DFT results

Q: What does r2SCAN meta-GGA give for the (20-1) surface of Sr4LaO(BO3)3 (Cm)?
A: The surface formation energy is 0.66 J m⁻².

Task: estimate the r2SCAN meta-GGA result for the (114) face of tetragonal HfTi3As2 (I4mm, no. 107).
Answer: surface formation energy 1.89 J m⁻²

Q: What does r2SCAN+U give for the (100) face of sarcopside-type Ni3(PO4)2?
A: The surface formation energy is 0.60 J m⁻².

Q: What does r2SCAN meta-GGA give for the (110) face of popovite (Cu5O2(AsO4)2)?
A: The surface formation energy is 0.46 J m⁻².

Q: What does r2SCAN meta-GGA give for the (013) surface of TaVMo (Imma)?
A: The surface formation energy is 3.22 J m⁻².

Task: estimate the r2SCAN meta-GGA result for the (103) surface of AcNiGa3 (I4mm) (no spin).
Answer: surface formation energy 1.16 J m⁻²

Task: estimate the r2SCAN meta-GGA result for the (100) face of half-Heusler MgNiSb (nonmagnetic calculation).
Answer: surface formation energy 1.23 J m⁻²

Q: What does DFT (PBEsol) give for the (11-20) face of hexagonal Sc6FeAs2 (P-62m, no. 189) (nonmagnetic calculation)?
A: The surface formation energy is 1.21 J m⁻².

Q: What does r2SCAN meta-GGA give for the (0001) face of hexagonal MnTa4S8 (P63/mmc, no. 194)?
A: The surface formation energy is 0.48 J m⁻².

Task: estimate the r2SCAN meta-GGA result for the (111) face of D022 TaPd3 (I4/mmm, no. 139).
Answer: surface formation energy 2.24 J m⁻²

Task: estimate the r2SCAN meta-GGA result for the (111) face of orthorhombic TiCrMn (Amm2, no. 38).
Answer: surface formation energy 2.33 J m⁻²

Q: What does r2SCAN meta-GGA give for the (011) face of orthorhombic Pd4InSi (Pmc21, no. 26)?
A: The surface formation energy is 1.43 J m⁻².

Task: estimate the r2SCAN meta-GGA result for the (021) face of orthorhombic Hf5Co (Cmcm, no. 63) (nonmagnetic calculation).
Answer: surface formation energy 2.12 J m⁻²

Q: What does r2SCAN meta-GGA give for the (211) face of tetragonal DyV2Ga4 (I4/mmm, no. 139)?
A: The surface formation energy is 1.51 J m⁻².

Q: What does r2SCAN meta-GGA give for the (110) face of tetragonal AgCuZnGeTe4 (I-4, no. 82) (remark: may be polar)?
A: The surface formation energy is 0.39 J m⁻².

Q: What does r2SCAN+U give for the (11-23) face of rhombohedral Ni2FeSbO6 (R3, no. 146) (remark: may be polar)?
A: The surface formation energy is 1.47 J m⁻².

Q: What does r2SCAN meta-GGA give for the (10-11) face of trigonal SrMg2P2 (P-3m1, no. 164)?
A: The surface formation energy is 0.62 J m⁻².

Q: What does r2SCAN+rVV10 give for the (122) face of orthorhombic ZnGaAsS (Pmn21, no. 31)?
A: The surface formation energy is 0.76 J m⁻².

Task: estimate the r2SCAN meta-GGA result for the (171) surface of Zr2CuGe4 (Cmcm).
Answer: surface formation energy 1.45 J m⁻²

Q: What does r2SCAN meta-GGA give for the (110) face of tetragonal K2HgSnTe4 (I-42m, no. 121)?
A: The surface formation energy is 0.20 J m⁻².

Q: What does r2SCAN+rVV10 give for the (102) surface of NdPt2In7 (I4/mmm)?
A: The surface formation energy is 1.18 J m⁻².

Q: What does r2SCAN meta-GGA give for the (10-14) face of rhombohedral NaMg4As3 (R-3m, no. 166)?
A: The surface formation energy is 0.54 J m⁻².

Q: What does r2SCAN meta-GGA give for the (101) face of tetragonal PbVO3 (P4mm, no. 99) (remark: may be polar)?
A: The surface formation energy is 0.70 J m⁻².

Q: What does r2SCAN meta-GGA give for the (110) surface of In2BiAs (I-42d)?
A: The surface formation energy is 0.41 J m⁻².